Calculated properties

DFT (r2SCAN) gives O interstitial near the interface of SiO$_2$ on both c-plane faces of 4H-SiC (model no. 3) (4.6 Å into the 4H-SiC from interface 1, the Si face, (0001), of 4H-SiC against SiO2, bonded to 1 C + 1 Si at charge 0, bonded to 3 Si at charge -2) (remark: one site in one model; one charge is only metastable; the same calculation in HSE06 missed its lab check) a transition level above valence band of 4H-SiC (0/-1) of 2.97 eV.